First-principles data

Compound; Space group; Theory; Result
VAlN2; #115; DFT (PBEsol); "elastic constant C12 136.8 GPa; elastic constant C13 145.0 GPa; elastic constant C33 242.9 GPa; elastic constant C44 92.36 GPa; ν_VRH 0.345; aggregate compressional wave velocity V_P 7.977 km/s"
AlCo2Ag; #123; DFT (PBEsol); "elastic constant C12 139.6 GPa; elastic constant C13 152.5 GPa; elastic constant C33 199.8 GPa; elastic constant C44 121.2 GPa; largest single-site spin moment (m_max) 1.107 μB; ν_VRH 0.327"